Simulation summary

Task: estimate the PBE result for the (001) surface of NbPS (Immm) (12.0 Å film).
Answer: surface energy γ 1.16 J/m2

Q: What does EAM (force field) give for face-centered cubic Ru(111) surface (13.2 Å film)?
A: The surface energy γ is 2.67 J/m2.

Task: estimate the PBEsol result for AgAl<sub>3</sub>(111) surface (#221) (4.7 Å film).
Answer: surface energy γ 0.83 J/m2

Q: What does PET-MAD-S 1.6 (machine-learned potential) give for TiSi<sub>2</sub>O<sub>6</sub>(001) surface (#15) (5.0 Å film)?
A: The surface energy γ is 2.08 J/m2.

Q: What does MACE-MPA-0 (machine-learned potential) give for NiPtSi(110) surface (#216) (9.7 Å film)?
A: The surface energy γ is 1.48 J/m2.

Task: estimate the WC result for Fe(001) surface (#225) (3.6 Å film) (remark: doubtful: it includes the strain energy of another functional's geometry).
Answer: surface energy γ 2.88 J/m2
Measurements on Fe (bcc, Im-3m) find a mean surface energy of 2.1 J/m².

Q: What does SCAN give for the (010) surface of CsI3 (Pnma) (17.0 Å film) (remark: doubtful: it includes the strain energy of another functional's geometry)?
A: The surface energy γ is 0.07 J/m2.

Task: estimate the SevenNet-0 (machine-learned potential) result for W(111) surface (#229) (3.6 Å film).
Answer: surface energy γ 4.81 J/m2
As measured, W (Im-3m) has a mean surface energy of 2.9 J/m² (crystal-vapor).

Q: What does EAM (force field) give for PdPt<sub>4</sub>(100) surface (#12) (12.0 Å film)?
A: The surface energy γ is 2.29 J/m2.

Q: What does LDA give for chalcopyrite ZnGeP<sub>2</sub>(110) surface (#122) (3.9 Å film) (remark: doubtful: it includes the strain energy of another functional's geometry)?
A: The surface energy γ is 0.80 J/m2.

Task: estimate the PET-OMat-S (machine-learned potential) result for In<sub>2</sub>NAs(11-20) surface (#156) (7.7 Å film).
Answer: surface energy γ 0.21 J/m2

Task: estimate the PBEsol result for L10 NiCo(110) surface (#123) (8.6 Å film).
Answer: surface energy γ 2.80 J/m2